First-principles data

Co6 Ge2 Si1 [P-62m]
functional: MACE-MPA-0 (machine-learned potential)
shear modulus (Hill average): 74.06 GPa
Young's modulus (Hill average): 198.3 GPa
elastic constant C11: 326.9 GPa
elastic constant C12: 193.6 GPa
elastic constant C13: 150.7 GPa
elastic constant C33: 241.4 GPa

Cu1 Ti1 W1 [P4/nmm]
functional: EAM (force field)
shear modulus (Hill average): 72.05 GPa
Young's modulus (Hill average): 185.6 GPa
elastic constant C11: 225.0 GPa
elastic constant C12: 111.8 GPa
elastic constant C13: 114.5 GPa
elastic constant C33: 186.8 GPa

As1 Cd1 Hg1 I3 Zn1 [Pm]
functional: PET-OMAD-S (machine-learned potential)
shear modulus (Hill average): 7.09 GPa
Young's modulus (Hill average): 18.62 GPa
highest zone-centre vibration of the computed cell: 249.2 cm⁻¹
energy of mixing from Cd2HgAsI3 and Zn2HgAsI3 in the Pm structure: -1.572 meV/atom
Poisson's ratio (Hill average): 0.312
longitudinal speed of sound in a polycrystal: 2.144 km/s

LaRh2Zn2B [P4/mmm]
functional: MACE-MPA-0 (machine-learned potential)
shear modulus (Hill average): 59.43 GPa
Young's modulus (Hill average): 152.2 GPa
elastic constant C11: 244.3 GPa
elastic constant C12: 83.72 GPa
elastic constant C13: 60.86 GPa
elastic constant C33: 164.1 GPa

LaAgPt2Zn2 [Cccm]
functional: PBEsol
shear modulus (Hill average): 59.38 GPa
Young's modulus (Hill average): 155.4 GPa
Poisson's ratio (Hill average): 0.309
longitudinal speed of sound in a polycrystal: 4.269 km/s
transverse speed of sound in a polycrystal: 2.246 km/s
elastic Debye temperature: 285.0 K

B4N3P [Cm]
functional: GFN1-xTB (tight binding)
shear modulus (Hill average): 242.5 GPa
Young's modulus (Hill average): 570.1 GPa
Poisson's ratio (Hill average): 0.175
Vickers hardness (empirical estimate): 36.62 GPa
longitudinal speed of sound in a polycrystal: 13.72 km/s
transverse speed of sound in a polycrystal: 8.605 km/s

ruthenium tetraphosphide [C222<sub>1</sub>]
functional: SevenNet-0 (machine-learned potential)
shear modulus (Hill average): 30.51 GPa
Young's modulus (Hill average): 85.32 GPa
Poisson's ratio (Hill average): 0.398
longitudinal speed of sound in a polycrystal: 6.150 km/s
transverse speed of sound in a polycrystal: 2.528 km/s
elastic Debye temperature: 340.5 K

Au2 Ba1 I2 O4 Sr3 [Cm]
functional: PBEsol
shear modulus (Hill average): 16.73 GPa
Young's modulus (Hill average): 44.87 GPa
highest zone-centre vibration of the computed cell: 589.3 cm⁻¹
energy of mixing from Ba2AuO2I and Sr2AuO2I in the R-3m structure: 4.876 meV/atom
Poisson's ratio (Hill average): 0.341
longitudinal speed of sound in a polycrystal: 3.354 km/s

Cu2 Ga2 S1 Se3 [C2]
functional: PET-OMAD-S (machine-learned potential)
shear modulus (Hill average): 28.67 GPa
Young's modulus (Hill average): 75.77 GPa
highest zone-centre vibration of the computed cell: 315.9 cm⁻¹
energy of mixing from CuGaSe2 and CuGaS2 in the I-42d structure: 3.359 meV/atom
Poisson's ratio (Hill average): 0.321
longitudinal speed of sound in a polycrystal: 4.495 km/s

Ga1 Hf2 Mn3 [R-3m]
functional: PET-OMat-S (machine-learned potential)
shear modulus (Hill average): 68.00 GPa
Young's modulus (Hill average): 177.7 GPa
elastic constant C11: 242.8 GPa
elastic constant C12: 120.5 GPa
elastic constant C13: 96.49 GPa
elastic constant C33: 268.7 GPa

YPt3P [P4mm]
functional: PET-MAD-S 1.6 (machine-learned potential)
shear modulus (Hill average): 56.79 GPa
Young's modulus (Hill average): 152.0 GPa
elastic constant C11: 221.1 GPa
elastic constant C12: 102.4 GPa
elastic constant C13: 130.8 GPa
elastic constant C33: 256.5 GPa

CsNaWCl6 [P312]
functional: PBEsol
shear modulus (Hill average): 3.32 GPa
Young's modulus (Hill average): 9.11 GPa
elastic constant C11: 16.87 GPa
elastic constant C12: 11.25 GPa
elastic constant C13: 9.09 GPa
elastic constant C33: 15.42 GPa